gas-phase reaction CH3NHCHCH2 → CH3NH2 + C2H2 by PBE0-D3(BJ) (remark: not checked against measurements) -> reaction enthalpy at 298 K 187.7 kJ/mol, reaction entropy at 298 K and 1 bar 143 J/(mol K)
diamond cubic Si (space group Fd-3m), As(Si)–As(Si) center, most stable configuration of each charge state by HSE06 hybrid DFT -> lowest eigenvalue of the elastic dipole tensor in charge state 0 (positive for lattice expansion) 0.5 eV, intermediate eigenvalue of the elastic dipole tensor in charge state 0 (positive for lattice expansion) 0.5 eV, highest principal component of the elastic dipole tensor, P_max (charge state 0, positive for expansion of the host) 9.2 eV
bare TiN(100) slab, MoO2Cl2 adsorbed on a full inhibitor layer of butyltrihydroxysilane (bound by Si(nBu)(OH)3 → SiC4H11O3* + ½ H2; 5.6 per nm²), supercell area 1.78 nm², p_gas = 10 Pa by transition-state theory on optB88-vdW//r2SCAN+rVV10 (remark: not checked against measurements; with estimated vibrations) -> log10(θ) at adsorption-desorption equilibrium for the intact molecule, 400 °C, reactions ignored -9.9
surface reaction CO(a) → C(a) + O(a) on the W(110) facet by r2SCAN+rVV10//rev-vdW-DF2 (remark: not checked against measurements) -> ΔrE for separately adsorbed species -2.06 eV
perovskite modification of SrTiO3, (110) film clamped to the lattice of SrNbO3, space group Cc, pseudocubic axes a ≤ b by DFT (PBEsol) (remark: the same calculation in r2SCAN+rVV10 missed its lab check; the cell is polar, so this may be a frozen ferroelectric's response; r2SCAN+rVV10 missed a lab check of how strain shifts anatase's soft mode; omits the quantum motion that keeps real SrTiO3 non-polar) -> soft-mode frequency along the a axis 95 cm⁻¹, soft-mode wavenumber along b 95 cm⁻¹, soft-mode frequency along the c axis 62 cm⁻¹, fractional soft-mode contribution to ε_ion along a 0.16, soft-mode dielectric strength normalised to the sum over all polar phonons (E ∥ b) 0.16, Δε_soft/ε_ion along c 0.30
gas-phase reaction RuH2(PF3)4 + NH3 → RuH(NH2)(PF3)4 + H2 by r2SCAN-D4//PBE0-D3(BJ) (remark: not checked against measurements; a species has a lower, rearranged form) -> reaction enthalpy at 298 K 174.2 kJ/mol
O adatom on freestanding 1L-MoS2 (2H, biaxial strain ε = +4%) by rev-vdW-DF2 (remark: not checked against measurements) -> defect formation energy in the neutral charge state, with the chemical potential set by O2 gas -0.66 eV
Mo(110) with a terrace F coverage of 3.6 nm⁻², etch step *MoOF2 + *F → MoOF3(g) (the Mo is an adatom, and takes F from the terrace), 1.12 nm² surface cell by transition-state theory on r2SCAN+rVV10 (remark: not checked against measurements; the products lie above the transition state) -> log10 of the rate constant for crossing the barrier (in s⁻¹) at 25 °C 4.5, log10 of the rate constant for crossing the barrier (in s⁻¹) at 250 °C 7.9, log10 of the rate constant for crossing the barrier (in s⁻¹) at 600 °C 9.7
gaseous OsCl4, name: osmium tetrachloride by B2GP-PLYP-D3(BJ)//ωB97X-D3(BJ) (remark: not checked against measurements) -> anion VDE 4.32 eV
Si0.5Ge0.5(100)-2×1 surface with one hydrogen atom bonded to each end of every dimer, reaction Si-H* + PCl3 → Si-Cl* + PHCl2, 1.22 nm² supercell by r2SCAN+rVV10 (remark: one random arrangement of the alloy) -> Si-Cl distance of the bond formed in the reaction, in the product geometry 2.08 Å
amorphous InZnO_x (In/Zn = 1/3), O atom (bonded to 4 Zn; 3.99 Å from the defect) at interstitial H (charge +1; as a hydroxyl; nearest metals Zn at 2.3 Å, Zn at 2.3 Å, Zn at 2.5 Å, Zn at 2.5 Å and In at 2.6 Å) by r2SCAN meta-GGA (remark: not checked against measurements; a learned potential made the glass; without the cell's charged background, about 0.2 eV higher per unit of positive charge; with the core hole its sign may differ) -> initial-state oxygen 1s core-electron binding energy minus its mean value in the film without defects -0.28 eV, O 1s binding energy shift in the initial-state approximation, relative to the same atom without the defect -0.01 eV
reaction AlH(N(CH3)3)* → Al(N(CH3)3)* + H* on Al-terminated Al3Ti(110) by r2SCAN+rVV10//rev-vdW-DF2 (remark: this method puts whole depositions too far uphill) -> ΔrE for separately adsorbed species 0.10 eV
reaction NiCp(NO)* → Ni(NO)* + (Cp)* on Al/Ni-terminated NiAl(110) by harmonic transition-state theory on r2SCAN+rVV10//rev-vdW-DF2 (remark: the same calculation in rev-vdW-DF2 missed its lab check on barriers) -> log10 of the rate constant of the forward reaction in s⁻¹ at 200 °C -5.8, log10 of the rate constant of the forward reaction in s⁻¹ at 300 °C -2.6, log10 of the rate constant of the forward reaction in s⁻¹ at 400 °C -0.3, 300 °C reverse rate constant per site at unit coverages, log10(k/s⁻¹) 7.4, log10 of the reaction probability per gas-surface collision at 300 °C 0.0
gas-phase reaction In(OMe)3 + H2S → In(OMe)2(SH) + MeOH by transition-state theory on r2SCAN-D4//PBE0-D3(BJ) (remark: not checked against measurements; the reactants first form a complex; the barrier from the reactants' complex may be much higher; at the collision or kT/h limit) -> log10 of the pseudo-first-order rate coefficient (s⁻¹) at 200 °C under 100 Pa of the co-reactant 6.8, log10 of the pseudo-first-order rate coefficient (s⁻¹) at 300 °C under 100 Pa of the co-reactant 6.8
CO/RhAl(110) with mixed Al/Rh termination by r2SCAN+rVV10//rev-vdW-DF2 (remark: the same calculation in rev-vdW-DF2 missed its lab check on binding energies) -> Gibbs adsorption energy within the harmonic approximation at 200 °C and 10 Pa -0.91 eV, Gibbs adsorption energy within the harmonic approximation at 300 °C and 10 Pa -0.68 eV, Gibbs adsorption energy within the harmonic approximation at 400 °C and 10 Pa -0.46 eV
amorphous In-Ga-Zn-O (In:Ga:Zn = 1:3:6), Zn atom (bonded to 3 O; 2.72 Å from the defect) at an O vacancy (charge +2; the missing O was bonded to 4 Zn; nearest metals Zn at 2.2 Å, Zn at 2.3 Å, Zn at 2.5 Å, Zn at 2.6 Å and Zn at 2.7 Å) by r2SCAN meta-GGA (remark: not checked against measurements; a learned potential made the glass; without the cell's charged background, about 0.2 eV higher per unit of positive charge; with the core hole its sign may differ) -> initial-state zinc 1s core-electron binding energy minus its mean value in the film without defects 0.79 eV, Zn 1s binding energy shift in the initial-state approximation, relative to the same atom without the defect 0.31 eV
amorphous HfO2 with 6.7 OH per nm², inhibitor layer of HCOOH (bound by HCOOH + OH* → CHO2* + H2O), 1.19 nm² cell by rev-vdW-DF2//r2SCAN+rVV10 (remark: r2SCAN+rVV10 missed its lab check on layers' densities and losses; one patch of a glass that a learned potential made) -> incremental reaction energy per molecule from 0 to 0.8 molecules per nm² -0.49 eV, incremental reaction energy per molecule from 0.8 to 1.7 molecules per nm² -0.41 eV, incremental reaction energy per molecule from 1.7 to 2.5 molecules per nm² -0.56 eV, incremental reaction energy per molecule from 2.5 to 3.3 molecules per nm² -0.23 eV, incremental reaction energy per molecule from 3.3 to 4.2 molecules per nm² -0.62 eV, incremental reaction energy per molecule from 4.2 to 5 molecules per nm² -0.12 eV
gaseous GeCl3(NEt2)⁻, doublet, anion of: trichloro(diethylamino)germane by ωB97X-D3(BJ) -> max. bond angle Cl-Ge-N 103 degrees
4H-SiC, H(i)–P(C) center, 4H polytype, 0 charge state, C site with 4 Si neighbors at 1.89 Å by r2SCAN meta-GGA -> average partial charge from Bader analysis of 3 carbon atoms 3.6 Å away from the defect center -2.71 e, q_Bader(Si) for one atom 4.3 Å from the defect center 2.73 e, average partial charge from Bader analysis of 2 carbon atoms 4.7 Å away from the defect center -2.74 e, q_Bader(C) for one atom 4.9 Å from the defect center -2.73 e, q_Bader(Si) for one atom 5.3 Å from the defect center 2.74 e
WSi2 (space group I4/mmm), Si migration by the vacancy mechanism, self-diffusion by r2SCAN meta-GGA (remark: not checked against measurements; activation energies built on it missed their lab check) -> activation energy for migration within the (001) plane 0.67 eV, upper-bound activation energy for migration in three dimensions 1.32 eV
monoclinic Ga2O3, Hf(Ga) defect, net charge +1, at the Ga lattice position having 6 O atoms 1.94 to 2.07 Å away by r2SCAN meta-GGA -> average partial charge from Bader analysis of 3 oxygen atoms 2.0 Å away from the defect center -1.30 e, average partial charge from Bader analysis of 3 oxygen atoms 2.1 Å away from the defect center -1.33 e, average partial charge from Bader analysis of 2 gallium atoms 3.1 Å away from the defect center 2.00 e, average partial charge from Bader analysis of 2 gallium atoms 3.2 Å away from the defect center 2.00 e, q_Bader(O) for one atom 3.3 Å from the defect center -1.30 e, average partial charge from Bader analysis of 2 gallium atoms 3.3 Å away from the defect center 1.92 e
polar orthorhombic (space group No. 29) ZrO2 with Sn on 6.25% of cation sites and uncompensated V_O on 1.56% of the O sublattice, σ = 0, Zr30Sn2O63 SQS (one configuration), monodomain, direction 1 = longest axis, direction 3 = +P defined from the fluorite structure by DFT-LDA (remark: not checked against measurements) -> stress-form piezoelectric constant (e33) -1.75 C/m², stress-form piezoelectric constant (e31) -1.43 C/m², stress-form piezoelectric constant (e32) -1.90 C/m², stress-form piezoelectric constant (e15) -0.23 C/m², stress-form piezoelectric constant (e24) 0.73 C/m²
a parallel bilayer of H-MoTe2 in AbA BcB stacking, at +1% biaxial strain, sites lettered from the bottom, anions in capitals by rev-vdW-DF2 (remark: not checked against measurements) -> Δφ (electrostatic potential in vacuum, above minus below) -63.5 mV, interlayer shear frequency ωS in the rigid-layer model 16.5 cm⁻¹, rigid-layer compressional mode frequency 24.8 cm⁻¹, K-point splitting of the top two valence bands 73 meV, ΔV (electrostatic potential averaged over atomic sites, top layer − bottom layer) -60.3 mV
short-circuited NbN(111)/Al0.67Sc0.33N(0001)/NbN(111) capacitor with a wurtzite film and Nb-terminated electrodes, film thickness 8 cation planes, less abundant cation ordered in zigzag chains, rock-salt-structured NbN strained in-plane to match the film, atomically sharp interfaces, single-domain state by TASK on r2SCAN+rVV10 geometries (remark: not checked against measurements; the electrode is strained by up to 5.0%) -> electric field in the film perpendicular to the interfaces (positive in the polarisation direction) -3.7 MV/cm
bare Cu(111), reaction [C4H9O3P]H* + Ru(EtCp)2 → [C4H9O3P]Ru(EtCp)* + EtCpH (Ru(EtCp)2 = bis(ethylcyclopentadienyl)ruthenium) at a full inhibitor layer of butylphosphonic acid (bound by BuPO3H2 → PC4H10O3* + ½ H2; 5.4 per nm²), 1.48 nm² cell, gas at 10 Pa by transition-state theory on r2SCAN+rVV10 (remark: not checked against measurements; from a constrained structure, not a true saddle; with estimated vibrations) -> base-10 logarithm of the Arrhenius A factor for reaction from the adsorbed precursor state in s⁻¹ at 250 °C 13.9, log10 of the first-order rate constant for reaction of the adsorbed species, in s⁻¹, at 250 °C -51.9
polar orthorhombic ZrO2 (space group 29) with a cation-site Ti fraction of 6.25%, (111) film, +2% biaxial strain, Zr30Ti2O64 SQS cell, homogeneous polarization switching via the tetragonal phase by HSE06 on r2SCAN+rVV10 geometries -> calculated band-gap energy (at the transition state) 4.8 eV
reaction Ru(chd)(CO)3(g) + 3 N2O(g) → Ru(s) + C6H6(g) + 3 CO2(g) + H2(g) + 3 N2(g), chd: 1,3-cyclohexadiene by r2SCAN+rVV10//rev-vdW-DF2 (remark: this method missed its lab check, putting depositions too far uphill) -> reaction energy without zero-point or thermal corrections -8.04 eV, reaction free energy ΔG(T = 200 °C, pi = 1 bar for each gas) -10.83 eV, reaction free energy ΔG(T = 300 °C, pi = 1 bar for each gas) -11.34 eV, reaction free energy ΔG(T = 400 °C, pi = 1 bar for each gas) -11.85 eV
clean InP(110) surface, reaction Zn(CH3)2(g) → ZnCH3* + CH3* (dissociative adsorption; ZnCH3 goes to the P atom and CH3 to the In atom) at two top atoms that surface each other across a trough (bare In and bare P), 1.47 nm² surface cell by transition-state theory on rev-vdW-DF2//r2SCAN+rVV10 (remark: r2SCAN+rVV10 missed its lab check on barriers) -> log10 of the reaction rate per free site in s⁻¹ from the gas at 1 Torr and 550 °C 4.5, log10 of the reaction rate per free site in s⁻¹ from the gas at 1 Torr and 700 °C 4.2, log10 of the rate constant in s⁻¹ from the adsorbed state at 400 °C 12.1, log10 of the rate constant in s⁻¹ from the adsorbed state at 550 °C 12.3
complex formation in water (C6H4NO2⁻ + [Al(H2O)6]³⁺ ⇌ [Al(C6H4NO2)(H2O)4]²⁺ + 2 H2O), ligand, in any protonation state: picolinate by LC-ωPBE-D3(BJ)/SMD//B3LYP-D4 with no outer waters (remark: the same calculation in ωB97M-V/SMD missed its lab check; the method's mean absolute error on like measurements is 8.8 log units) -> base-10 logarithm of the binding constant K at 25 °C 18.7
short-circuited Cu(001)/wurtzite AlN(0001)/Cu(001) capacitor, monodomain ferroelectric 8 cation layers thick, fcc Cu constrained to its in-plane lattice, abrupt interfaces by r2SCAN+rVV10 (remark: the same calculation in HSE06 missed its lab check; the electrode is strained by up to 6.4%) -> electron Schottky barrier height with polarization pointing away from the interface 3.50 eV, electron Schottky barrier height with polarization pointing toward the interface 2.63 eV, hole Schottky barrier height with polarization pointing away from the interface 1.40 eV, hole injection barrier at the electrode to which the polarization points 2.27 eV
amorphous GaZnO_x (Ga/Zn = 1/1), O atom (bonded to 1 Ga and 2 Zn; 3.37 Å from the defect) at an O vacancy (charge 0; the missing O was bonded to 2 Ga and 2 Zn; nearest metals Ga at 1.4 Å, Ga at 1.6 Å, Zn at 2.3 Å, Zn at 2.8 Å and Zn at 2.9 Å) by r2SCAN meta-GGA (remark: such values missed their lab check; a learned potential made the glass) -> nuclear quadrupole coupling constant C_Q of ¹⁷O 3.97 MHz, η (EFG) 0.25
reaction EtCpH* → (EtCp)* + H* on Ru/Si-terminated CsCl-type RuSi(110), EtCpH: 1-ethylcyclopentadiene by r2SCAN+rVV10//rev-vdW-DF2 (remark: the same calculation in rev-vdW-DF2 missed its lab check) -> energy barrier for the surface reaction from the adsorbed initial state 0.95 eV, ETS relative to the gas-phase reactant -0.62 eV